First-principles data

r2SCAN ΔSCF on r2SCAN+rVV10 geometries run on InGaZnO₄ (amorphous, bare surface), Ta atom (bonded to 5 Cl, and to O of the surface) of intact adsorbed TaCl5, coverage 0.86 per nm² (remark: its lab check passed, but had no case like this; one small patch, and a learned potential made the glass; partly dissociated, with a bond stretched by over 18%; its calibration, in a metal, may not carry over; a bond of the surface opens; less sure, as electrons probably drifted into a level that the hole pulls down; less sure for a transition metal in a compound) finished: binding energy E_b of the tantalum 4f7/2 level with respect to the vacuum level of the surface without adsorbates (calibrated to one measured line) = 32.77 eV
r2SCAN ΔSCF on r2SCAN+rVV10 geometries run on θ-TaN(0001), with a full layer of NH in the places of the next N, surface Ta atom (bonded to 6 N; 1.2 Å below the surface's top heavy atom; one of 12 alike) (remark: its lab check passed, but had no case like this; an idealized termination; the slab is probably too thin, so it may be 0.4 eV off; its calibration, in a metal, may not carry over) finished: E_B(Ta 4f7/2) (E_F = 0, calibrated to one experimental line) = 22.22 eV
HSE06 ΔSCF on r2SCAN+rVV10 geometries run on non-crystalline SiO₂ carrying 4.1 OH per nm² of surface, Ta atom (bonded to 5 Cl, and to O of the surface) of intact adsorbed TaCl5, coverage 0.69 per nm² (remark: its lab check passed, but had no case like this; one small patch, and a learned potential made the glass; the surface is metastable, as it has a lower form; its calibration, in a metal, may not carry over; less sure for a transition metal in a compound) finished: binding energy E_b of the tantalum 4f7/2 level with respect to the vacuum level of the surface without adsorbates (calibrated to one measured line) = 32.91 eV
PBEsol ΔSCF on r2SCAN+rVV10 geometries run on bare Ta(110), surface Ta atom (bonded to H and 10 Ta, and to S of the adsorbate; 0.1 Å above the adsorbate-free surface's top heavy atom) beside reacted EtSH (split into C2H5S (on Ta) and H (on Ta)), coverage 0.81 per nm² (remark: its lab check passed, but had no case like this; other products may be lower) finished: E_B(Ta 4f7/2) (E_F = 0, calibrated to one experimental line) = 22.18 eV, Ta 4f7/2 chemical shift referenced to the substrate's own Ta 4f7/2 line = 0.61 eV
PBEsol ΔSCF on r2SCAN+rVV10 geometries run on hydroxylated m-HfO₂(1̄11) slab with 2.3 singly coordinated and 2.3 bridge-bonded OH groups per nm² of surface, Ta atom (in C10H31N5Ta; bonded to 5 N, and to O of the surface) of reacted Ta(NMe2)5 (turned into C10H31N5Ta (with H from the slab, on Hf and O)), coverage 0.76 per nm² (remark: its lab check passed, but had no case like this; its calibration, in a metal, may not carry over; other products may be lower; less sure for a transition metal in a compound) finished: binding energy E_b of the tantalum 4f7/2 level with respect to the vacuum level of the surface without adsorbates (calibrated to one measured line) = 28.99 eV